Simulation summary

At the r2SCAN ΔSCF on r2SCAN+rVV10 geometries level, a surface Mo atom (bonded to 10 Mo, and to O and C of the adsorbate; level with the adsorbate-free surface's top heavy atom; one of 3 alike) beside intact adsorbed tricarbonyl(2,3-dimethylbutadiene)ruthenium on pristine Mo(110) (0.89 nm⁻² coverage) (remark: its lab check passed, but had no case like this; at best metastable, as a reacted form is lower) shows a BE(Mo 3d5/2) relative to the Fermi edge with single-line experimental calibration of 227.85 eV, a Mo 3d5/2 BE shift from the substrate signal of -0.04 eV, an initial-state Mo 3d5/2 chemical shift referenced to the substrate signal of 0.05 eV and a relaxation contribution to the Mo 3d5/2 chemical shift with respect to the substrate peak of -0.09 eV.